With r2SCAN+U, we obtain for CaMn5O7 (P2_1/m) a bulk modulus B_0 of 129 GPa.
Calculations on YCo3GeB (P6/mmm) with r2SCAN yield a bulk modulus B_0 of 183 GPa.